Calculated properties

crystal, case, method, kinetic energy of the SiF centre-of-mass motion normal to the surface after 121.26 fs [eV]
"(111)-oriented Si slab with one Si-H bond per top atom, to which 0.9 HF per nm² is then added", "recoil ejection of SiF from the surface, 9.024 eV of recoil energy imparted along the outward normal to the entire SiF moiety, attached via 3 Si–Si bonds with its Si lying 1.63 Å beneath the topmost atom, 1.15 nm² simulation cell, 0 K, single run", r2SCAN molecular dynamics, 0.41